Crystal & Symmetry & Case & Functional & Remark & Result \\
\hline
amorphous HfO2 with 6.7 OH per nm² & - & C atom (bonded to H and 2 N; C-N 1.33 to 1.35 Å) of intact adsorbed 1,2,4-triazole, coverage 0.84 per nm² & r2SCAN on r2SCAN+rVV10 geometries & one small patch, and a learned potential made the glass; less sure, as electrons probably drifted into a level that the hole pulls down & q_Bader(C) with the core hole (hole charge included) -0.21 e; Bader electrons gained by the adsorbate upon core-hole creation (overestimates the charge transfer) 0.18 \\
one carbon atom introduced into the amorphous Ru50Ta50 structure & - & in one cell, at the highest saddle of the easiest endless path, with nearby atoms Ta 2.07, Ta 2.12, Ta 2.17, Ta 2.19, Ru 2.20 Å away & r2SCAN meta-GGA & a learned potential made the glass & QTAIM charge on C -1.68 e; approximate volume change per added C atom 9.4 Å³; maximum host-atom displacement (Ta atom) 0.76 angstrom \\
Si(100)-(2×1), with one OH and one H on each dimer, and every OH on the same side of the row & - & C atom (in C6H16HfN2; bonded to 2 H, N and C; one of 2 alike) of the adsorbed product of the step O-H* + O-Hf(NEtMe)3* → (O)2Hf(NEtMe)2* + HNEtMe (earlier: Hf(NEtMe)4 binds at O-H and loses NEtMe as HNEtMe), coverage 0.85 per nm² & r2SCAN on r2SCAN+rVV10 geometries & the product may have lower forms & Bader charge on C in the ground state 0.40 e; q_Bader(C) with the core hole (hole charge included) -0.72 e; Bader electrons gained by the adsorbate upon core-hole creation (overestimates the charge transfer) 0.13; highest minus lowest initial-state C 1s core-level shift (CLS) among like atoms 0.07 eV \\
CSi & P63mc, #186 & C on Si's site at the triple Shockley stacking fault (5,3) on (0001), 4H polytype, Zhdanov numbers counted towards the Si face, charge 0 & r2SCAN (VASP) & - & Bader charge of C at the site nearest the fault plane 0.1 e; shortest C–C neighbour distance d_min on the site closest to the plane of the fault 1.681 angstrom; C off-site displacement (site nearest the fault plane) 0.00 angstrom; Bader charge of C far from the fault 0.1 e; shortest carbon–carbon interatomic distance well away from the fault 1.677 angstrom; C off-site displacement (far from the fault plane) 0.01 angstrom \\
am-SiO2 with a surface OH concentration of 4.1 per nm² & - & C atom (in C2H5; bonded to 2 H and C, and to Si of the surface) of reacted AlEt3 (split into C4H10Al (on O) and C2H5 (on Si)), coverage 0.69 per nm² & r2SCAN on r2SCAN+rVV10 geometries & one small patch, and a learned potential made the glass; the surface is metastable, as it has a lower form; other products may be lower & Bader charge on C in the ground state -0.74 e; q_Bader(C) with the core hole (hole charge included) -1.42 e; Bader electrons gained by the adsorbate upon core-hole creation (overestimates the charge transfer) 0.23 \\
bare TiN(100) & - & C atom (bonded to H, C and N, and to Ti of the surface; one of 2 alike) of intact adsorbed pyridine, coverage 0.86 per nm² & r2SCAN on r2SCAN+rVV10 geometries & - & Bader charge on C in the ground state 0.32 e; q_Bader(C) with the core hole (hole charge included) -0.89 e; Bader electrons gained by the adsorbate upon core-hole creation (overestimates the charge transfer) 0.71 \\
clean amorphous InGaZnO4 & - & C atom (bonded to 3 H and C; one of 2 alike) of intact adsorbed iPrOH, coverage 0.86 per nm² & r2SCAN on r2SCAN+rVV10 geometries & one small patch, and a learned potential made the glass & Bader charge on C in the ground state 0.08 e; q_Bader(C) with the core hole (hole charge included) -1.13 e; Bader electrons gained by the adsorbate upon core-hole creation (overestimates the charge transfer) 0.10; highest minus lowest initial-state C 1s core-level shift (CLS) among like atoms 0.12 eV \\
bare Ru(0001) & - & C atom (bonded to 3 H and N; one of 4 alike) of intact adsorbed SiMe2(NMe2)2, coverage 0.99 per nm² & r2SCAN on r2SCAN+rVV10 geometries & - & Bader charge on C in the ground state 0.27 e; q_Bader(C) with the core hole (hole charge included) -0.81 e; Bader electrons gained by the adsorbate upon core-hole creation (overestimates the charge transfer) 0.49; highest minus lowest initial-state C 1s core-level shift (CLS) among like atoms 0.08 eV \\